Simulation summary

According to DFT-LDA, K3Cl2Br (P3m1) (remark: doubtful: it includes the strain energy of another functional's geometry) has a total energy minus that of the P-6m2 configuration in which 38% of pairs are unlike of -2.012 meV atom⁻¹.
At the MACE-MPA-0 (machine-learned potential) level, Zr5Hf3N8 (P-6m2) (12% unlike-species pairs, P-6m2 ordering) shows a total energy minus that of the P-6m2 configuration in which 38% of pairs are unlike of 4.554 meV atom⁻¹.
According to DFT (PBE), Ba3SeTe2 (P3m1) (P3m1 order with 12% unlike pairs) (remark: doubtful: it includes the strain energy of another functional's geometry) has a total energy minus that of the P-6m2 configuration in which 38% of pairs are unlike of -6.268 meV atom⁻¹.